Computed values

We ran r2SCAN+rVV10 on a V atom (in ClOV; bonded to O and Cl, and to 2 O of the surface) of the adsorbed product of the step O-H* + O-VOCl2* → (O)2VOCl* + HCl (earlier: VOCl3 binds at O-H and loses Cl as HCl) on a-SiO2 (4.1 OH/nm²) (surface concentration Γ = 0.69 nm⁻²) (remark: one small patch, and a learned potential made the glass; the surface is metastable, as it has a lower form; the product may have lower forms) and found that its internuclear distance of the vanadium-oxygen bond is 1.57 angstrom, its internuclear distance of the vanadium-chlorine bond is 2.14 angstrom, its smallest r(V–O) to a substrate atom is 1.75 angstrom, its largest V(adsorbate)–O(surface) bond distance is 1.78 angstrom and its vertical distance above the highest heavy atom of the adsorbate-free surface is 0.5 angstrom.